[DFT (PBE)] TaTi (Pm3̄m, cubic): average DOS within approximately ±0.4 eV of the Fermi level = 1.836 states/eV per atom, ΔE_mix vs. Im3̄m Ta and Im3̄m Ti = 58.47 meV/atom
[DFT (r2SCAN)] B20 AlPt, neutral V_Al center, periodic cell with 32 atoms (remark: doubtful): average DOS within approximately ±0.4 eV of the Fermi level = 0.316 states/eV per atom
[DFT (r2SCAN)] La₂NP (R3̄m, rhombohedral), O_N center, +1% biaxial strain in the (0001) plane (cubic {111}), 1 in 7 substituted: average DOS within approximately ±0.4 eV of the Fermi level = 0.120 states/eV per atom
[DFT (LDA)] InBP₂ (R3m, rhombohedral): average DOS within approximately ±0.4 eV of the Fermi level = 0.126 states/eV per atom
[DFT (PBEsol)] PbGe (P3m1, trigonal), Sb_Pb center (site 1 of 3), on 1 of 12 sublattice sites: average DOS within approximately ±0.4 eV of the Fermi level = 0.447 states/eV per atom
[DFT (PBE)] ordered MoGe₁.₂₅Si₀.₇₅ (Pm, monoclinic), As_Ge center (site 1 of 5), 20% As doping: average DOS within approximately ±0.4 eV of the Fermi level = 0.234 states/eV per atom
[r2SCAN+rVV10] TaMoSe₄ (C2/m, monoclinic) (remark: doubtful): average DOS within approximately ±0.4 eV of the Fermi level = 0.455 states/eV per atom
[DFT (PBE)] Nb₂V₂CN₃ (Imm2, orthorhombic), neutral Nb_V center, periodic cell with 32 atoms (remark: doubtful): average DOS within approximately ±0.4 eV of the Fermi level = 0.423 states/eV per atom
[DFT (PBEsol)] NbSi₃C₄ (P3m1, trigonal), neutral V_Si center (site 3 of 3), periodic cell with 32 atoms: average DOS within approximately ±0.4 eV of the Fermi level = 0.286 states/eV per atom
[PBE+D3] Sn4SSe5Te2 (P3m1), Bi substituting for Te (site 1 of 2), 25% Bi: average DOS within approximately ±0.4 eV of the Fermi level = 0.322 states/eV per atom
[r2SCAN+D3(BJ)+SOC] Zr2Rh (I4/mcm), neutral Rh vacancy, 24-atom cell: average DOS within approximately ±0.4 eV of the Fermi level = 1.242 states/eV per atom
[r2SCAN+D3(BJ)] NbW₃Se₇S (Pm, monoclinic): average DOS within approximately ±0.4 eV of the Fermi level = 0.352 states/eV per atom
[rev-vdW-DF2] TaMoSe₂Te₂ (P3m1, trigonal), In_Mo center, on 1 of 4 sublattice sites: average DOS within approximately ±0.4 eV of the Fermi level = 0.684 states/eV per atom
[DFT (r2SCAN)] LaIrIn₅ (P4/mmm, tetragonal), neutral Ir_In center (11-fold site), periodic cell with 28 atoms: average DOS within approximately ±0.4 eV of the Fermi level = 0.402 states/eV per atom
[DFT (LDA)] La₂TiMoN₄ (P6̄m2, hexagonal): average DOS within approximately ±0.4 eV of the Fermi level = 0.257 states/eV per atom
[DFT (r2SCAN)] NiAs-type CrTe, (112̄0) face, film 6.1 angstroms in thickness: average DOS within approximately ±0.4 eV of the Fermi level = 0.355 states/eV per atom, spin polarization near EF = 82.07 %, largest on-site spin moment = 3.724 μ_B
[DFT (PBEsol)] KTiPBr2 (P-6m2): average DOS within approximately ±0.4 eV of the Fermi level = 0.295 states/eV per atom
[DFT (PBE)] CsCl-type IrAl, neutral Ir_Al center, periodic cell with 32 atoms: average DOS within approximately ±0.4 eV of the Fermi level = 0.360 states/eV per atom
[optB86b-vdW] NbSe₂ (P6₃/mmc, hexagonal), neutral V_Nb center, periodic cell with 24 atoms: average DOS within approximately ±0.4 eV of the Fermi level = 0.607 states/eV per atom
[vdW-DF-cx] Mo₃ReS₈ (Pmm2, orthorhombic), Bi_Mo center (site 1 of 3), on 1 of 6 sublattice sites: average DOS within approximately ±0.4 eV of the Fermi level = 0.414 states/eV per atom
[revTPSS] TaVN2 (P-6m2), neutral C interstitial, 36-atom cell (remark: doubtful: the average over energy may be far from the value at the Fermi level itself, and can even change the other way): average DOS within approximately ±0.4 eV of the Fermi level = 0.186 states/eV per atom
[DFT (PBEsol)] WCu₅ (P6₃22, hexagonal), Nb_W center, 16.7% Nb doping: average DOS within approximately ±0.4 eV of the Fermi level = 0.644 states/eV per atom
[rSCAN] NbMoWS₆ (P1, triclinic) (remark: doubtful): average DOS within approximately ±0.4 eV of the Fermi level = 0.313 states/eV per atom
[r2SCAN+rVV10] Re₃MoO₁₂ (P4/mmm, tetragonal), neutral V_O center (site 5 of 5), periodic cell with 32 atoms: average DOS within approximately ±0.4 eV of the Fermi level = 0.255 states/eV per atom